When C$_{34}$H$_{22}$S$_{4}$ [C2/m, monoclinic] is calculated with r2SCAN+D3(BJ), the m$_{e}$* is 1.96 m_0. When ordered Ga$_{0.5}$In$_{0.5}$CrO$_{4}$ [P$\bar{3}$m1, trigonal] is calculated with HSE06 (remark: doubtful), the m$_{e}$* is 1.71 m_0. We ran SOGGA on CaS$_{2}$C$_{2}$O$_{6}$H$_{6}$ [R$\bar{3}$, rhombohedral] and found that its m$_{e}$* is 0.81 m_0. When Bi$_{2}$S$_{2}$Se [Immm, orthorhombic] is calculated with WC (remark: doubtful), the m$_{e}$* is 0.16 m_0.